Computed values

NiCo2Mo (I-4m2); EAM (force field); elastic constant C11 115.8 GPa; elastic constant C12 193.9 GPa; elastic constant C13 137.2 GPa; elastic constant C33 183.6 GPa; elastic constant C44 86.00 GPa
Pt6Pd (R-3m); EAM (force field); elastic constant C11 235.1 GPa; elastic constant C12 168.0 GPa; elastic constant C13 140.5 GPa; elastic constant C33 261.7 GPa; elastic constant C44 6.38 GPa